When an N atom (in C4H15HfN4; bonded to 2 C and Hf; one of 2 alike) of the adsorbed product of the step N-Hf(NMe2)3* + N2H4 → N-Hf(NMe2)2(NHNH2)* + HNMe2 (earlier: Hf(NMe2)4 binds at N-H and loses NMe2 as HNMe2) on β-Si3N4 (0001) with surface densities of 6.0 nm⁻² for NH2 and 6.0 nm⁻² for NH (adsorption density 0.67 nm⁻²) is calculated with r2SCAN on r2SCAN+rVV10 geometries (remark: the product may have lower forms), the initial-state Bader charge of N (no core hole) is -1.25 e, the N Bader charge (core-hole state, incl. hole charge) is -1.18 e, the gain in QTAIM electron population of the adsorbate due to the core hole (exaggerates the charge transfer) is 0.16 and the highest minus lowest initial-state N 1s core-level shift (CLS) among like atoms is 0.32 eV.